{"compound": "KCuZrTe3", "space_group": "P21/m", "method": "r2SCAN+rVV10", "ΔE_f [eV per atom]": -0.94}
{"compound": "AuSbO4", "space_group": "C2/c", "method": "r2SCAN meta-GGA", "Bader volume averaged over Au sites [Å3]": 18.8, "Bader volume averaged over Sb sites [Å3]": 10.4, "Bader volume averaged over O sites [Å3]": 15.6}
{"compound": "CsScVF6", "space_group": "Imma", "method": "r2SCAN+U", "energy separation between the spin-up and spin-down valence band maxima [eV]": 5.38, "energy of the other spin channel's band edge above the conduction band minimum [eV]": 0.05}
{"compound": "Y2Ru3", "space_group": "Cmce", "method": "r2SCAN meta-GGA", "average Bader charge of Y [e]": 1.64, "average Bader charge of Ru [e]": -1.09}